## Ca₂MnBr₆, neutral Br vacancy (next to 3 Ca) in a sheet, 27-atom supercell
DFT-r2SCAN results
net spin moment of the cell: 14 μB
largest spin moment on one atom: 4.440 μB

## karrooite (magnesium dititanate) (No. 63), P substituting for O (next to 1 Mg and 3 Ti), 1-in-30 replacement
HLE16 results
net spin moment of the cell: 0.999 μB
largest spin moment on one atom: 0.484 μB

## Co₃C₂Se₂O₁₀ (No. 12), Ni substituting for Co (site 1 of 2), 1-in-6 replacement
DFT-r2SCAN results
net spin moment of the cell: 17 μB
largest spin moment on one atom: 2.653 μB

## Ga₄BNP₄ (No. 8), neutral P vacancy (site 1 of 4), 30-atom supercell
r²SCAN+D4 results
net spin moment of the cell: 1 μB
largest spin moment on one atom: 0.173 μB

## Mo₂VReTe₈ (No. 25), Br substituting for Te (next to 2 Mo and 1 Re), dopant: Br, 12.5%
r²SCAN+rVV10 results
remark: doubtful
net spin moment of the cell: 1.299 μB

## Ga2Al3N2P3 (P1), neutral P vacancy (site 1 of 3), 30-atom cell
WC results
remark: doubtful: the moment doesn't fit the electron count, so bands are partly filled on this k-mesh
net spin moment of the cell: 0.566 μB
largest spin moment on one atom: 0.126 μB

## BaIn₂O₄ (No. 227), neutral Ba vacancy, 28-atom supercell
DFT-r2SCAN results
net spin moment of the cell: 2 μB
largest spin moment on one atom: 0.432 μB

## tetragonal antiperovskite Li₂HOCl, neutral Cl vacancy, 40-atom supercell
mTASK results
net spin moment of the cell: 1 μB
largest spin moment on one atom: 0.006 μB

## AgCu2PS4 (Pmn21), Pb substituting for Cu, 1 in 8
r²SCAN+rVV10 results
net spin moment of the cell: 1 μB
largest spin moment on one atom: 0.224 μB

## β-PbO2 (P42/mnm), Mg substituting for Pb, 25% Mg
optB88-vdW results
net spin moment of the cell: 2 μB
largest spin moment on one atom: 0.294 μB

## ordered Mg₀.₁₂₅Cd₀.₅Zn₀.₃₇₅S (No. 8), Cu substituting for Cd (site 3 of 4), dopant: Cu, 12.5%
DFT-PBEsol results
remark: doubtful: the moment doesn't fit the electron count, so bands are partly filled on this k-mesh
net spin moment of the cell: 0.556 μB
largest spin moment on one atom: 0.192 μB

## Mg₃V₂O₈ (magnesium orthovanadate) (No. 64), Br substituting for O (site 1 of 3), 1-in-16 replacement
rSCAN results
net spin moment of the cell: 1 μB
largest spin moment on one atom: 0.914 μB

## trigonal Na3InCl6 (P-31c), S substituting for Cl, 1 in 24
r²SCAN+rVV10 results
net spin moment of the cell: 1 μB
largest spin moment on one atom: 0.698 μB

## Ag₂Cr₂SiS₆ (No. 12), I substituting for S (3-fold site), 1-in-18 replacement
DFT-PBEsol results
remark: not the ground state
net spin moment of the cell: 17 μB
largest spin moment on one atom: 2.590 μB

## In₂Ga₄PSb₅ (No. 156), neutral Sb vacancy (site 5 of 5), 48-atom supercell
DFT-PBEsol results
remark: doubtful
net spin moment of the cell: 0.312 μB
largest spin moment on one atom: 0.019 μB

## BaSi2 (P4332), As substituting for Si, 1 in 16
N12 results
remark: doubtful
net spin moment of the cell: 0.314 μB
largest spin moment on one atom: 0.012 μB

## antifluorite magnesium germanide, Ga substituting for Mg, 1-in-32 replacement
DFT-r2SCAN results
remark: doubtful
net spin moment of the cell: 0.019 μB
largest spin moment on one atom: 0.000 μB

## orthorhombic europium(II) iodide (No. 61), Se substituting for I (3-fold site), 1-in-16 replacement
DFT-PBEsol results
net spin moment of the cell: 55 μB
largest spin moment on one atom: 6.878 μB

## Ga₂AlB₂As₅ (No. 160), Cd substituting for Ga (site 2 of 2), 1-in-6 replacement
DFT-PBEsol results
remark: doubtful
net spin moment of the cell: 0.156 μB
largest spin moment on one atom: 0.025 μB

## Ti₃CrTe₈ (No. 166), neutral antisite Cr on the Ti sublattice, 24-atom supercell
HSE12s results
net spin moment of the cell: 8.306 μB
largest spin moment on one atom: 3.444 μB

## TlHgInCl₆ (No. 149), neutral Cl vacancy, 27-atom supercell
AM05 results
net spin moment of the cell: 1 μB
largest spin moment on one atom: 0.513 μB

## AsSeCl, neutral Cl vacancy in a sheet, 36-atom supercell
DFT (LDA) results
remark: doubtful: the smearing may have much effect on the result
net spin moment of the cell: 0.001 μB
largest spin moment on one atom: 0.000 μB

## Mn₂CoAl (No. 216), Re substituting for Co, 1-in-8 replacement
r²SCAN+rVV10 results
remark: doubtful
net spin moment of the cell: 62 μB
largest spin moment on one atom: 3.672 μB

## B3 beryllium sulfide, Mn substituting for Be, 1-in-27 replacement
HLE16 results
net spin moment of the cell: 5.003 μB
largest spin moment on one atom: 4.476 μB

## BaCa₂As₂O₈ (No. 148), neutral As vacancy, 26-atom supercell
optB88-vdW results
net spin moment of the cell: 1 μB

## chalcopyrite zinc silicon phosphide, Ni substituting for Zn, 1-in-8 replacement
DFT (LDA) results
remark: doubtful: the moment doesn't fit the electron count, so bands are partly filled on this k-mesh
net spin moment of the cell: 1.33 μB
largest spin moment on one atom: 0.533 μB

## Hf₃Zr₂VN₆ (No. 99), neutral N vacancy (site 4 of 6), 48-atom supercell
r²SCAN+rVV10 results
remark: not the ground state; doubtful
net spin moment of the cell: 8.52 μB

## ordered In₀.₅Al₀.₅As₀.₅Sb₀.₅ (No. 156), neutral antisite Al on the As sublattice, 36-atom supercell
BEEF-vdW results
remark: doubtful
net spin moment of the cell: 0.247 μB
largest spin moment on one atom: 0.016 μB

## stibnite antimony trisulfide, Hg substituting for Sb (3-fold site), 1-in-16 replacement
r²SCAN+D3(BJ) results
remark: doubtful: the moment doesn't fit the electron count, so bands are partly filled on this k-mesh
net spin moment of the cell: 0.805 μB
largest spin moment on one atom: 0.104 μB

## akimotoite (magnesium metasilicate) (No. 148), Fe substituting for Si, dopant: Fe, 25%
PBEsol+U results
net spin moment of the cell: 4 μB
largest spin moment on one atom: 3.573 μB

## ordered Sn₀.₀₆₂₅Ge₀.₇₅Si₀.₁₈₇₅ (No. 156), As substituting for Si (site 2 of 3), 1-in-9 replacement
DFT (LDA) results
remark: doubtful
net spin moment of the cell: 0.000 μB
largest spin moment on one atom: 0.000 μB

## CoI₃ (No. 12), Te substituting for I (site 1 of 2), 1-in-24 replacement
BEEF-vdW results
net spin moment of the cell: 1.001 μB
largest spin moment on one atom: 0.295 μB